Calculated properties

When the (01-12) surface plane of rhombohedral CaNi(CO3)2 in R-3, no. 148 (outermost layer C, subsurface O) is calculated with r2SCAN+U, the m_loc of the uppermost Ni sites is 1.71 μB.